Computed values

## tetragonal MgIn2Se4 in I-4, tetragonal, indium-site mercury (site 1 of 2), 1/10 substitution
LAK results
net μ_spin per cell: 1 μB
maximum site-projected spin moment: 0.108 μB

## NaLaTi2O6 in R3, neutral Ti-on-La antisite, 40-atom cell
PBEsol+SOC results
net μ_spin per cell: 0.993 μB
maximum site-projected spin moment: 0.522 μB
magnitude of the largest atomic orbital magnetic moment: 0.001 μB

## rhombohedral LaOH in R-3m, rhombohedral, oxygen-site chlorine, 1/8 substitution
PBEsol results
net μ_spin per cell: 1 μB
maximum site-projected spin moment: 0.056 μB

## wurtzite BeO in P63mc, P substituting for O, 6.25% P
PBEsol results
net μ_spin per cell: 1 μB
maximum site-projected spin moment: 0.296 μB